DFT results

At the r2SCAN+rVV10 level, 4H-SiC(0001), with one H on each top Si atom, after adsorbing 4.1 HF per nm² (0.98 nm² cell) (remark: a rebuilt layer, which a real surface needn't reach; from a provisional projection; on the hexagonally stacked one of this polytype's two terraces) shows an avg. ICOHP(Si–C) before modification (intact back bonds, lifted surface Si bound to 3 added F) of -7.02 eV and a mean ICOHP after surface treatment for the intact silicon–carbon back bonds of a lifted surface Si attached to 3 added F of -7.86 eV.
At the r2SCAN+rVV10 level, F adsorbed on clean diamond C(100)-2×1 with unbuckled dimers, 19.8 atoms/nm² (1.01 nm² cell) (remark: a rebuilt layer, which a real surface needn't reach; from a provisional projection; r2SCAN+rVV10's magnetism here may be an artefact; this coverage is unstable against its neighbours, or a lower structure was missed) shows a mean ICOHP in the starting surface of the carbon–carbon back bonds that remain intact, surface C subsequently bonded to 1 added F of -12.84 eV and a mean ICOHP of the intact C–C back bonds after modification, for surface C bonded to 1 added F of -10.19 eV.